## H in Ir–10000 ppm Ru at 480 °C and +0.75 GPa
PBE with harmonic solubility and trapping results
remark: positive pressure is hydrostatic tension
log10 of the apparent Sieverts' constant in mol/(m³ Pa^½): -6.34

## D in Rh–1000 ppm Ir at 150 °C
PBE with harmonic solubility and trapping results
log10 of the apparent Sieverts' constant in mol/(m³ Pa^½): -3.25

## hydrogen in tungsten with a vacancy concentration of 8 ppm at 500 °C
PBE with harmonic solubility and trapping results
log10 of the apparent Sieverts' constant in mol/(m³ Pa^½): -3.02

## dissolved hydrogen in copper containing 2000 parts per million yttrium at 300 °C
PBE with harmonic solubility and trapping results
log10 of the apparent Sieverts' constant in mol/(m³ Pa^½): -4.18